We ran HSE06-D3(BJ)//r2SCAN+rVV10 on the reaction Pd* + 2 Cl* + en(g) → Pd vacancy + PdCl2(en)(g) (en = ethylenediamine) at a top Pd atom (originally bonded to 4 Cl) on α-PdCl2 (110) surface (lateral cell area of 1.55 nm²) (remark: not checked against measurements) and found that its total reaction energy per atom removed is 2.49 eV.
When a parallel bilayer of GaSe sliding from AbbA BccB to AbbA CaaC stacking (under a vertical pressure of 1 GPa, sites lettered from the bottom, anions in capitals) is calculated with optB86b-vdW (remark: not checked against measurements; sensitive to the choice of valence shells), the potential energy barrier for sliding one layer over the other is 23.60 meV per unit cell, the energy barrier per unit area for interlayer sliding is 1.914 meV Å⁻² and the interlayer shear strength is 441 MPa.
When Int2 of Al-N bond breaking in Al(NH2)2(NH3)-NHAl(NH2)2(NH3) by F⁻ in aqueous solution (cluster model of AlN) (3 further explicit waters, etchant at 1 mol/L, a path on which the metal first binds the new group; at this point: with the bond whole and a new group other than water on the metal) is calculated with ωB97M-V/SMD//B3LYP-D4, the Al(central)–N(leaving) Wiberg index is 0.35, the IAO charge on the central Al atom is 1.38 e and the leaving N atom charge (IAO) is -1.02 e.
We ran optB88-vdW//rev-vdW-DF2 on SiF4/Si-terminated NbSi2(10-12) with an Cl precoverage of 5.2 nm⁻² (simulation cell of 1.53 nm² in the surface plane) (remark: the same calculation in rev-vdW-DF2 missed its lab check on clean surfaces) and found that its E_ads (negative if bound) is -0.34 eV and its change in adsorption energy relative to the clean surface (positive = weaker binding) is -0.04 eV.
When aqueous-phase rupture of the Ti–O linkage in Ti(OH)3-OTi(OH)3, a cluster mimicking TiO2, by HF2⁻ in the presence of NH4⁺ (route starting with metal binding of the new group, in 1 M pre-associated etchant with 3 extra explicit solvent waters) is calculated with r2SCAN-D4/SMD//B3LYP-D4 (remark: this method missed its lab check; includes the metal's uptake of water; the metal may hold too few waters; forms with a further bridge, which can be much lower, were left out), the Gibbs energy change ΔG for forming the prereaction complex from the separated reactants at 25 °C is -7.4 kJ mol⁻¹, the ΔG‡(TS1) vs. separated reactants (Ti–F formation + H transfer, 25 °C) is -1.2 kJ mol⁻¹, the G(first intermediate) − G(separated reactants) at 25 °C (intermediate with the bond intact and a new non-water group on the metal) is -34.6 kJ mol⁻¹, the Gibbs energy at 25 °C of the second transition state, where the titanium–fluorine bond forms, referenced to infinitely separated reactants is -22.8 kJ mol⁻¹, the second-intermediate free energy referenced to the free reactants (bond not yet broken, entering group other than water bonded to the metal, 25 °C) is -71.2 kJ mol⁻¹ and the free energy of the H-transfer transition state TS3 relative to the isolated reactants at 25 °C is -20.1 kJ mol⁻¹.
We ran PBEsol on r2SCAN geometries on one impact of a neutral 25 eV Kr atom on initially bare Si(100), with buckled dimers (p(2×2)), after adding 13.5 F per nm² (incident along the normal, aimed at a point 0.1 Å from the highest Si atom, on a line that passes 1.30 Å from F 0.8 Å above the top and 1.50 Å from F 0.6 Å above the top, slab at 0 K, at the moment of the greatest force on the projectile) (remark: not checked against measurements; one trajectory, not a mean) and found that its potential energy U, with U = 0 for the slab at rest and the projectile infinitely far away is 9.62 eV.
When dissolved Ga in Ti5Si3 (P63/mcm) (rich limits set by the pure elements or spontaneous vacancies, ignoring other compounds) is calculated with PBEsol on r2SCAN geometries (remark: not checked against measurements), the Q_int (equilibrium, Ti-rich, from the most stable site) is 3.57 eV and the Q_int (equilibrium, Si-rich, from the most stable site) is 2.00 eV.
When an adlayer of PF3 on Rh(100) (1.16 nm² cell) is calculated with optB88-vdW//rev-vdW-DF2, the average binding energy per adsorbate at 0.9 per nm², with negative meaning bound is -1.85 eV, the average binding energy per adsorbate at 1.7 per nm², with negative meaning bound is -1.87 eV, the average binding energy per adsorbate at 2.6 per nm², with negative meaning bound is -1.88 eV, the average binding energy per adsorbate at 3.4 per nm², with negative meaning bound is -1.89 eV, the average binding energy per adsorbate at 4.3 per nm², with negative meaning bound is -1.91 eV and the average binding energy per adsorbate at 5.2 per nm², with negative meaning bound is -1.77 eV.
We ran HSE06 hybrid DFT on the nitrogen-sulfur pair (N_As–S_As) in GaAs (charge 0, spin 1/2, about Cs symmetry, nucleus: S with 4 Ga at 2.42 to 2.72 Å, part of the defect, 2.72 Å from the atom with the most spin) (remark: this charge is never the stable one; probably depends on the cell's size; the isotropic part lacks core polarization) and found that its A_iso(³³S) is 74.4 MHz and its b(³³S) [A∥ = a + 2b] is 2.62 MHz.
When the etch step (*O)3Si(OH) + HF(g) + NH3(g) → (*O)2SiF(OH) + *OH + NH3(g) (HF breaking the Si-O back bond, with NH3 as the proton's relay) on OH-covered amorphous SiO2 (4.1 nm⁻²) (Si site with initial Si–O bond lengths of 1.59, 1.61, 1.64 and 1.65 Å, cell area 1.45 nm²) is calculated with HSE06-D3(BJ)//r2SCAN+rVV10 (remark: r2SCAN+rVV10 missed its lab check on barriers; one patch of a glass that a learned potential made; one site of one small amorphous model; the surface is metastable, as it has a lower form), the barrier height measured from the adsorbed state is 0.93 eV, the relative energy of the transition state, with the separated reactants as zero is -0.83 eV, the activation energy of the reverse reaction, measured from the adsorbed products is 1.28 eV and the highest overall barrier between any state and a later state, with the desorption step counted is 0.93 eV.
When a neutral P atom on Si's site in clean Si(001)-2×1, strained by +1.5% in its plane (periodic cell with a 2.44 nm² cross section) is calculated with HSE06-D3(BJ)//r2SCAN+rVV10 (remark: its electronic state is in doubt; its k-points omit Γ, so the gap may be too wide; the reference's carrier lies at the surface, so it depends on that one's depth), the calculated gap of the thin slab with its surface states (with P in the fourth atomic layer (between the dimer rows)) is 0.13 eV, the highest occupied level of the slab (with P in the fourth atomic layer (between the dimer rows), relative to vacuum) is -4.88 eV, the lowest unoccupied level of the slab (with P in the fourth atomic layer (between the dimer rows), relative to vacuum) is -4.75 eV, the calculated gap of the thin slab with its surface states (with P in the fourth atomic layer (under a dimer row)) is 0.27 eV, the highest occupied level of the slab (with P in the fourth atomic layer (under a dimer row), relative to vacuum) is -4.93 eV and the lowest unoccupied level of the slab (with P in the fourth atomic layer (under a dimer row), relative to vacuum) is -4.66 eV.
We ran DFT (PBEsol) on the band of the bend of OH bonded to Hf (one mode per cell) at the reacting site before the step O-H* + SiCl4 → O-SiCl3* + HCl on hydroxylated (-111) face of monoclinic-phase HfO2 with singly coordinated OH at 2.3 nm⁻² and bridging OH at 2.3 nm⁻² (lateral cell size 1.3 nm²) (remark: not checked against measurements) and found that its out-of-plane IR intensity per cell is 16 km/mol.
When an iridium substitutional on silicon in Ni3Si (Pm-3m, cubic) (chemical potentials bounded by the elemental phases or spontaneous vacancy formation, competing compounds not considered) is calculated with optB86b-vdW on r2SCAN geometries (remark: not checked against measurements), the dissolution energy of Ir from bulk Ir (Ni-rich) is 1.03 eV and the dissolution energy of Ir from bulk Ir (Si-rich) is 2.83 eV.
We ran r2SCAN meta-GGA on a technetium substitutional on germanium in rutile GeO2 (P42/mnm, tetragonal) (most stable geometry for each charge state) (remark: the supercell may bias an open shell's anisotropy; not checked against measurements) and found that its lowest eigenvalue of the elastic dipole tensor in charge state 0 (positive for lattice expansion) is 6.5 eV, its P2 (q = 0), elastic dipole tensor eigenvalue with P1 ≤ P2 ≤ P3 (positive for expansion) is 9.5 eV and its largest principal value of the elastic dipole tensor in charge state 0 (positive for lattice expansion) is 13.8 eV.
When the reaction HCl(g) → HCl(surface, split or whole) on hydroxylated MgO(111), with 13.1 bridging OH per nm², after adsorbing 8.7 HCl per nm² (0.92 nm² cell) is calculated with rev-vdW-DF2//r2SCAN+rVV10 (remark: not checked against measurements; a rebuilt layer, which a real surface needn't reach), the coverage-averaged reaction energy, 0 → this coverage is -0.75 eV and the mean differential reaction energy over the coverage step from 6.6 per nm² to this coverage is -0.60 eV.
When a single iron adatom at a close-packed step of Ag(100) is calculated with RPBE (remark: the same calculation in r2SCAN+rVV10 missed its lab check on metal adatoms; the adatom is metastable, as it's lower once it enters or rearranges the surface), the ΔE_ads at the bottom of the step, from the free atom (negative for exothermic adsorption) is -2.261 eV.
We ran r2SCAN-D4//ωB97X-D3(BJ) (ωB97X-V for some structures) on the reactant complex of the gas-phase ligand exchange Mo(N(CH3)2)4 + SiH2I2 → Mo(N(CH3)2)3I + SiH2IN(CH3)2 (singlet) (remark: not checked against measurements) and found that its H − H(separated reactants) at 298 K is -41.8 kJ mol⁻¹.
We ran HSE06 on r2SCAN+rVV10 geometries on Br-doped HfS2 (P3̅m1), 5.56% Br_S, 1.7×10²¹ cm⁻³ (ordered uncharged dopants in a bulk layered crystal, r2SCAN+rVV10-optimized lattice of the undoped material, spin-orbit effects ignored) (remark: this method missed its lab check) and found that its optical effective mass along the c axis (undoped host, rigid bands, same electron concentration) is 8.72 m0 and its m*_opt ⊥ c (undoped host, rigid bands, same n) is 0.466 m0.
We ran LAK on r2SCAN geometries on a Ga atom (bonded to 4 O; 2.67 Å from the defect) at interstitial H (charge +1; as a hydroxyl; nearest metals Zn at 2.5 Å, Ga at 2.5 Å, Ga at 2.6 Å, Zn at 2.6 Å and Ga at 2.7 Å) in amorphous In-Ga-Zn-O (In:Ga:Zn = 1:4:1) (remark: such values missed their lab check; a learned potential made the glass) and found that its gallium-71 quadrupolar coupling C_Q is 7.1 MHz.
When an ordered monolayer of the phosphonic acid C11H25O3P (R-PO(OH)2 → RPO3H* + ½ H2, R = undecyl) on bare Mo(110) (3.58 molecules per nm², 1 per cell) is calculated with rev-vdW-DF2, the mean molecule–substrate bond count is 3 per molecule.
We ran PBE0-D3(BJ)/SMD//B3LYP-D4 on the aqueous reaction H2O2 + H16GeO2Si9 (SMILES O[Si]1(O)[SiH]2[SiH2][SiH]3[SiH2][SiH]([SiH2]2)[SiH2][GeH]1[SiH2]3) → H2O + H16GeO3Si9 (SMILES O[Si]1(O)[O][GeH]2[SiH2][SiH]3[SiH2][SiH]([SiH2][SiH]1[SiH2]3)[SiH2]2) (purely implicit solvation in pure water, undissociated molecules at 1 M) (remark: checked against only a few measurements) and found that its Gibbs free energy change for the reaction at 25 °C is -424.8 kJ mol⁻¹.
When neutral Ge–Si bond hydrolysis in GeH2(SiH3)–SiH3 (SiGe cluster model) in water (in water alone, 1 additional explicit solvent water, direct route with no adduct) is calculated with ωB97M-V/SMD//B3LYP-D4 (remark: this method missed its lab check), the electronic energy of the reactant complex relative to the isolated reactants is -14.7 kJ mol⁻¹, the TS ΔEel vs. isolated reactants (Ge-O forming, Ge-Si breaking, H transfer) is 171.8 kJ mol⁻¹ and the electronic energy change from the isolated reactants to the product complex is -2.2 kJ mol⁻¹.
We ran r2SCAN with semicore states on a Ga atom (bonded to 4 O at 1.82 to 1.88 Å) (the higher in coupling of 2 such) in gallium zinc oxide (amorphous, 5 Ga per 1 Zn) (defect-free, melt-quenched sample 5) (remark: such values missed their lab check; a learned potential made the glass) and found that its gallium-71 quadrupolar coupling C_Q is 11.3 MHz.
We ran r2SCAN ΔSCF on r2SCAN+rVV10 geometries on a Mo atom (bonded to 6 F, and to O of the surface) of intact adsorbed MoF6 on hydroxylated anatase TiO2(001), with 4.7 terminal OH per nm² (coverage 0.78 per nm²) (remark: not checked against measurements; the real surface's full reconstruction is left out; at best metastable, as a reacted form is lower; less sure, as electrons probably drifted into a level that the hole pulls down; less sure for a transition metal in a compound) and found that its Mo 3d5/2 core-level shift with respect to Mo bound to 6 F atoms in gaseous MoF6 is -3.33 eV and its final-state contribution to the Mo 3d5/2 core-level shift relative to Mo bonded to 6 F in gas-phase MoF6 is -2.51 eV.